HfZr₃Co₄ in Pmmm, neutral Hf vacancy (V(Hf)), 32-atom cell, from the pure elements by DFT (r2SCAN) => formation energy E_f 1.1 eV
PdAgTl₂Cl₆ in Fm3̄m, neutral Tl vacancy (V(Tl)), 40-atom cell, from the pure elements by DFT (r2SCAN) (remark: doubtful) => formation energy E_f 2.1 eV
CsCuAs in C2/m, neutral As vacancy (V(As)), 36-atom cell, from the pure elements by DFT (r2SCAN) => formation energy E_f 1.8 eV
TaNb₆Pd in I4/mmm, neutral Pd antisite on the Ta site (Pd(Ta)), 32-atom cell, from the pure elements by PET-MAD-S 1.6 (machine-learned potential) => formation energy E_f -1.0 eV
Hf2Zr2Co2In5 in P2/m, neutral Co-on-In antisite (next to 1 Co, 4 Hf, 5 In and 2 Zr), 33-atom cell, from the pure elements by r2SCAN+rVV10 (remark: doubtful: the cells may be in different spin or electronic states, so their differences needn't come from the stated change) => formation energy E_f 1.4 eV
In₄Al₂P₃As₃ in Pmm2, neutral In vacancy (V(In)) (site 4 of 4), 24-atom cell, from the pure elements by SCAN+rVV10 (remark: doubtful: it includes the strain energy of another functional's geometry) => formation energy E_f 3.0 eV
LaBi₂O₄I in P4/mmm, neutral Xe in an interstitial position (Xeᵢ), 32-atom cell, from the pure elements by r2SCAN+SOC (remark: doubtful: it includes the strain energy of another functional's geometry) => formation energy E_f 6.4 eV
Cd₄SnGeO₈ in C2/m, neutral Ge self-interstitial (Geᵢ), 28-atom cell, from the pure elements by DFT (LDA) (remark: doubtful: it includes the strain energy of another functional's geometry) => formation energy E_f 0.8 eV
In₄Ga₃PAs₆ in P1, neutral As antisite on the Ga site (As(Ga)) (site 3 of 3), 28-atom cell, from the pure elements by hybrid DFT (HSE06) (remark: doubtful: it includes the strain energy of another functional's geometry) => formation energy E_f 2.4 eV
Ca₃Pd₂As₄ in C2/m, neutral As vacancy (V(As)) (next to 2 As and 1 Pd), 36-atom cell, from the pure elements by DFT (PBEsol) => formation energy E_f 1.1 eV
MoMnCo2 in P4/mmm, neutral Mo vacancy, 32-atom cell, from the pure elements by DFT (r2SCAN) (remark: doubtful) => formation energy E_f 2.8 eV
In₄Al₄As₃Sb₅ in Fmm2, neutral Al vacancy (V(Al)) (next to 2 As and 2 Sb), 32-atom cell, from the pure elements by hybrid DFT (HSE06) (remark: doubtful: it includes the strain energy of another functional's geometry) => formation energy E_f 3.6 eV